Simulation summary

Within r2SCAN+rVV10, monoclinic Sn2Ge2SeTe3 (Pm) (+0.8% uniaxial strain along [010]) is found to have a first-shell Ge bond distance (max.) of 2.802 Å and a mean transverse strain ε_trans of -0.353 %.